Computed values

H-adsorbed GaN(10-10) (θ = 12.2 H/nm², initially adsorbate-free surface), reaction H(g) → H(surface), 0.99 nm² supercell
functional: HSE06//r²SCAN+rVV10
remark: not checked against measurements
mean reaction energy (from zero up to this coverage): -3.21 eV

initially bare Si(111), with adatoms and rest atoms (2×2), after adsorbing 3.9 HF per nm², reaction HF(g) → HF(surface, split or whole), 1.53 nm² cell
functional: HSE06//r²SCAN+rVV10
remark: r2SCAN+rVV10 missed its lab check on metals; a rebuilt layer, which a real surface needn't reach
mean reaction energy (from zero up to this coverage): -2.76 eV
mean reaction energy (from 2.0 per nm² up to this coverage): -2.33 eV